Q: What does r²SCAN+rVV10 on rescaled rev-vdW-DF2 geometries give for one scandium atom substituting for nickel in the uppermost plane of the nickel-terminated (100) face of delta-Ni2Si (axes b < a < c) (remark: the same calculation in rev-vdW-DF2 missed its lab check on pure metals; the clean slab may be magnetic)?
A: The energy to replace one nickel atom with scandium, using solid scandium and ferromagnetic solid nickel as reservoirs is -1.05 eV.

Q: What does r²SCAN give for one additional C atom incorporated in an amorphous Ru72B28 matrix (mean over cells, at the highest saddle of the easiest endless path) (remark: a learned potential made the glass)?
A: The distance from C to the nearest host atom is 1.89 angstrom and the CN(C) is 4.7.

Task: estimate the rev-vdW-DF2 result for Mo(C6H6)2(a) → Mo(C6H6)(a) + C6H6(a) on oxygen-precovered molybdenum (321) at 10.8 O nm⁻² (1.67 nm² cell) (remark: this method missed its lab check on clean surfaces' barriers; the barrier may be far too high, as the top wasn't joined to the reactant; no saddle, as the path falls straight to the products).
Answer: barrier along the proposed path, relative to the gas-phase reactant 0.81 eV

Task: estimate the optB88-vdW//rev-vdW-DF2 result for the elementary step CH3C(C)CH* → CH3CC* + CH* on RuAl(110) with mixed Al/Ru termination (remark: the same calculation in rev-vdW-DF2 missed its lab check).
Answer: activation energy (Ea) relative to the adsorbed reactant state 0.76 eV